formula, symmetry, system, theory, remark, result
Al4PAs2Sb, Pmm2, +0.8% uniaxial strain along [100], GGA-PBEsol, -, "energy relative to the unstrained cell 0.453 meV/atom; uniaxial stress, positive in tension 0.791 GPa"
Ru2GeSi, P21, "ε_[001] = -0.8%, uniaxial", GGA-PBEsol, -, "energy relative to the unstrained cell 0.492 meV/atom; uniaxial stress, positive in tension -1.432 GPa"
NiAgAl2, R3m, "+3% biaxial strain in the (0001) plane, other dimensions held", EAM (force field), doubtful: it relaxed to a cell whose proportions differ from the given one's by over 8%, "energy relative to the unstrained cell 20.50 meV/atom; mean in-plane stress, positive in tension 6.422 GPa"
In5AlN6, P3m1, -1.5% (0001) biaxial strain, GFN1-xTB (tight binding), -, "energy relative to the unstrained cell 3.195 meV/atom; mean in-plane stress, positive in tension -2.111 GPa"
GaPO4, I-4, "uniaxial [110] strain of +3.6%, laterally clamped", r²SCAN, -, "energy relative to the unstrained cell 1.920 meV/atom; uniaxial stress, positive in tension 1.570 GPa"
2H-InAs, -, -1% (11-20) biaxial strain, GFN1-xTB (tight binding), -, "energy relative to the unstrained cell 1.267 meV/atom; mean in-plane stress, positive in tension -0.721 GPa"
BiSb, R3m, "+4.5% biaxial strain parallel to (11-20), zero out-of-plane strain", GGA-PBE, -, "energy relative to the unstrained cell 27.96 meV/atom; mean in-plane stress, positive in tension 2.587 GPa"
PtGe3Se3Te, P4/mmm, -1% uniaxial strain along [110], GGA-PBEsol, -, "energy relative to the unstrained cell 0.514 meV/atom; uniaxial stress, positive in tension -0.699 GPa"
Cu3Ge, P-6m2, -0.75% (0001) biaxial strain, PET-OMat-S (machine-learned potential), -, "energy relative to the unstrained cell 0.654 meV/atom; mean in-plane stress, positive in tension -0.998 GPa"
SnGeC14, P-4m2, "+1% biaxial strain in the (001) plane, other dimensions held", RPBE+D3, -, "energy relative to the unstrained cell 3.148 meV/atom; mean in-plane stress, positive in tension 6.824 GPa"
Ta3W2C5, R-3m, +1.5% biaxial strain in the (0001) plane, PET-MAD-S 1.6 (machine-learned potential), -, "energy relative to the unstrained cell 6.199 meV/atom; mean in-plane stress, positive in tension 6.242 GPa"
ZrSi5N8, I-4, "ε_[100] = +1.6%, uniaxial", PET-OMAD-S (machine-learned potential), -, "energy relative to the unstrained cell -0.643 meV/atom; uniaxial stress, positive in tension -0.740 GPa"
Hf2Ti3N5, C2/m, "+2.25% uniaxial strain along [001], other dimensions held", PET-OMat-S (machine-learned potential), -, "energy relative to the unstrained cell 6.671 meV/atom; uniaxial stress, positive in tension 8.803 GPa"
cinnabar (HgS), -, -1% (0001) biaxial strain, PBE+D3(BJ), -, "energy relative to the unstrained cell 0.639 meV/atom; mean in-plane stress, positive in tension -0.394 GPa; hole mass (harmonic mean over directions) 0.981 m_e"
TaNbP2, Imm2, "uniaxial [100] strain of +1%, laterally clamped", GGA-PBEsol, -, "energy relative to the unstrained cell 1.626 meV/atom; uniaxial stress, positive in tension 3.294 GPa"
cubic LaAlO3, Pm-3m, +0.8% biaxial strain in the (001) plane, CHGNet 0.3.0 (machine-learned potential), -, "energy relative to the unstrained cell 1.515 meV/atom; mean in-plane stress, positive in tension 2.656 GPa"